DFT results

compound & symmetry & case & method & result \\
\hline
Cd2ZnSe3 & P3m1 & -0.75% (11-20) biaxial strain & Stillinger-Weber (force field) & cell volume per atom 25.6 Å^3/atom \\
WMoO6 & P21 & -0.75% uniaxial deformation along [010] & HSE06@PBE & calculated band-gap energy 3.11 eV \\
HfWTi2O8 & Cmm2 & - & PBEsol & lattice constant a 6.595 Å; b lattice parameter 6.705 Å; lattice constant c 6.043 Å; crystallographic density D_x 7.284 g/cm³; mean nearest-neighbour (NN) spacing 1.966 Å \\
Co4HfZrSi4 & Cmmm & - & PBE & electronic DOS in a window of about ±0.2 eV centered on the Fermi energy 0.521 states/eV per atom \\